Simulation summary

crystal; space group; functional; remark; result
Mo2S3Se; P-6m2; r2SCAN+SOC; -; "valence spin splitting 0.00 meV; conduction spin splitting 2 meV"
HfSbZr; P4/nmm; DFT (r2SCAN); -; "states at the Fermi level per eV per atom of its element (Hf 5d) 0.79; states at the Fermi level per eV per atom of its element (Zr 4d) 0.94; states at the Fermi level per eV per atom of its element (Sb 5s) 0.010; states at the Fermi level per eV per atom of its element (Sb 5p) 0.080"
Ba2Cu2NpSe5; C2/m; r2SCAN+rVV10; -; electron effective mass 4.20 electron masses
As3CaRh4Sr2; P-4m2; DFT (r2SCAN); metallic, and in good metals electrons carry most of the heat; "bulk over shear modulus 2.29; longitudinal sound speed 4.71 km/s; transverse sound speed 2.47 km/s; mean sound speed 2.77 km/s; Debye temperature 306 K; minimum lattice thermal conductivity 0.74 W/(m K)"
NiPd4Se8; R-3m; DFT (r2SCAN); -; states at the Fermi level 0.22 per eV per atom
Na2V3O7; P-3; hybrid DFT (HSE06); -; sizes of the largest moments within atomic spheres (V) 0.72 μB
K3NdO8V2; P2_1/m; DFT (r2SCAN); 4f levels left out; "gap slope with pressure 1.9 meV/GPa; computed gap slope with log volume -0.09 eV; computed least direct gap slope with log volume 0.13 eV; hydrostatic bulk modulus 47.7 GPa"
Ag7Al3; Pm; DFT (r2SCAN); -; "interband ε2 (3 eV) 6.9; interband ε2 (5 eV) 3.4"
TaP2Se6; R3; r2SCAN+rVV10; -; "plasma frequency 1.44 eV; rms Fermi velocity 2.33 ×10⁵ m/s; resistivity times mean free path 57.4 ×10⁻¹⁶ Ω m²; lowest plasma frequency 0.36 eV; highest plasma frequency 1.74 eV; resistivity times mean free path along best axis 39.3 ×10⁻¹⁶ Ω m²"
BaP2O6; P212121; DFT (r2SCAN); -; bulk modulus 49 GPa
Ag6BiBr12; R-3; r2SCAN+rVV10; -; "states at the Fermi level per eV per atom of its element (Ag 4d) 0.72; states at the Fermi level per eV per atom of its element (Bi 6s) 0.028; states at the Fermi level per eV per atom of its element (Bi 6p) 0.014; states at the Fermi level per eV per atom of its element (Br 4p) 0.77"
BaRh2Si2Sr; P4mm; r2SCAN+rVV10; -; "wavelength (dip in reflectance) 440 nm; reflectance (dip in reflectance) 29 %"
Sc2ZrRh3Si3; Amm2; DFT (r2SCAN); -; "electrons per atom (filled shells, Sc 3d) 1.9; band centre from the Fermi level (filled shells, Sc 3d) -2.34 eV; electrons per atom (filled shells, Zr 4d) 3.0; band centre from the Fermi level (filled shells, Zr 4d) -2.68 eV; electrons per atom (filled shells, Rh 4d) 8.3; band centre from the Fermi level (filled shells, Rh 4d) -3.11 eV"
CaO6RuSr2; P2_1/c; DFT (r2SCAN); -; "magnetisation 0.17 T; spin polarisation at Fermi level 100 %"
Te3Zr2; P2_1/m; r2SCAN+rVV10; -; "electrons per atom (filled shells, Zr 4d) 3.0; band centre from the Fermi level (filled shells, Zr 4d) -2.68 eV; electrons per atom (filled shells, Te 5s) 1.7; band centre from the Fermi level (filled shells, Te 5s) -11.76 eV; electrons per atom (filled shells, Te 5p) 4.4; band centre from the Fermi level (filled shells, Te 5p) -3.41 eV"
C4H8F4MoN2O4Zn; P3_121; r2SCAN+rVV10; -; formation energy -1.11 eV per atom
Y2Zr; I4/mmm; DFT (r2SCAN); -; "log moment slope with log volume 4.58; hydrostatic bulk modulus 40.5 GPa"
AlCu2MgS4; I-42m; DFT (r2SCAN); -; volume 19.3 Å³ per atom
As2Ba2Mg; P2_1/c; r2SCAN+rVV10; -; "energy above hull 0.0 meV/atom; cohesive energy 3.75 eV/atom; density 4.70 g/cm³"
AgGe2Y; P2_1/m; DFT (r2SCAN); -; states at the Fermi level 0.19 per eV per atom
AlB2Ir5Sc2; P4/mbm; DFT (r2SCAN); -; states at the Fermi level 0.090 per eV per atom
P4SeY5; C2/m; DFT (r2SCAN); -; "interband ε2 (3 eV) 8.7; interband ε2 (5 eV) 8.4"
BeBrH; Cmc2_1; hybrid DFT (HSE06); -; "computed least direct gap 6.21 eV; computed band gap with spin-orbit coupling 6.00 eV"
BeO6Si2V; C2/c; hybrid DFT (HSE06); -; computed band gap 3.98 eV